Computed values

## Zr$_4$CdGeC$_2$ in #187
DFT-PBE results
mean density of states in a window of roughly ±0.2 eV centred on E$_F$: 0.500 states/eV per atom

## rutile VO$_2$, +2% uniaxial strain along [001], other dimensions held
PW91 results
mean density of states in a window of roughly ±0.2 eV centred on E$_F$: 0.525 states/eV per atom
spin polarization near the Fermi level: 98.52 %
largest single-site spin moment (m$_{max}$): 0.932 Bohr magnetons

## LaPd$_5$ in #191
WC results
mean density of states in a window of roughly ±0.2 eV centred on E$_F$: 0.834 states/eV per atom

## shandite-type Ni$_3$Tl$_2$S$_2$
DFT-PBE results
mean density of states in a window of roughly ±0.2 eV centred on E$_F$: 0.757 states/eV per atom

## K2Br3 in R-3c, at 8 GPa
DFT-PBEsol results
remark: doubtful
mean density of states in a window of roughly ±0.2 eV centred on E$_F$: 0.442 states/eV per atom

## RuNi$_3$Ge$_4$ in #6
DFT-r2SCAN results
mean density of states in a window of roughly ±0.2 eV centred on E$_F$: 0.252 states/eV per atom

## Ga2PN in R3m
DFT-r2SCAN results
mean density of states in a window of roughly ±0.2 eV centred on E$_F$: 0.064 states/eV per atom

## Hf$_2$V$_3$N$_5$ in #139, on the lattice of Hf2Zr3N5
DFT-PBEsol results
mean density of states in a window of roughly ±0.2 eV centred on E$_F$: 0.850 states/eV per atom

## GaSbTe$_3$ in #160
rVV10 results
mean density of states in a window of roughly ±0.2 eV centred on E$_F$: 0.347 states/eV per atom

## Fe2YSi2 in I4/mmm
DFT-PBEsol results
mean density of states in a window of roughly ±0.2 eV centred on E$_F$: 0.886 states/eV per atom
polarization-averaged intraband plasma energy: 3.893 eV
intraband plasma frequency ω$_p$ (E ∥ ab): 3.372 eV
c-axis unscreened plasma energy: 4.767 eV
ρ$_{0λ}$ averaged over transport directions: 11.06 10⁻¹⁶ Ω m²
resistivity–mean free path product in the basal plane: 13.38 10⁻¹⁶ Ω m²

## MnAu2 in I4/mmm, at 5 GPa
DFT-PBE results
mean density of states in a window of roughly ±0.2 eV centred on E$_F$: 0.314 states/eV per atom
average Fermi velocity: 8.049 10⁵ m/s
spin polarization near the Fermi level: -2.23 %
largest single-site spin moment (m$_{max}$): 3.831 Bohr magnetons
polarization-averaged intraband plasma energy: 6.457 eV
intraband plasma frequency ω$_p$ (E ∥ ab): 6.560 eV
measured: MnAu2 (CaC2 type, I4/mmm) at ambient pressure: ordered moment = 3 μB (for Mn)

## TiHfCN in #160
DFT (LDA) results
mean density of states in a window of roughly ±0.2 eV centred on E$_F$: 0.311 states/eV per atom
average Fermi velocity: 6.464 10⁵ m/s

## Th2Ag in I4/mcm
r2SCAN+D3(BJ)-ATM results
mean density of states in a window of roughly ±0.2 eV centred on E$_F$: 1.178 states/eV per atom

## WTiSi$_2$ in #26, -1% uniaxial strain along [001]
rSCAN results
mean density of states in a window of roughly ±0.2 eV centred on E$_F$: 0.648 states/eV per atom

## GeGa2Te4 in R3m, +1.6% biaxial strain in the (0001) plane
DFT (LDA) results
mean density of states in a window of roughly ±0.2 eV centred on E$_F$: 0.299 states/eV per atom
elastic strain energy: 4.273 meV per atom
average in-plane stress (tensile positive): 1.477 GPa

## TaWN$_2$ in #187, -2.25% biaxial strain in the (10-10) plane, other dimensions held
DFT-PBEsol results
mean density of states in a window of roughly ±0.2 eV centred on E$_F$: 0.385 states/eV per atom
average Fermi velocity: 5.918 10⁵ m/s
elastic strain energy: 33.65 meV per atom
average in-plane stress (tensile positive): -24.05 GPa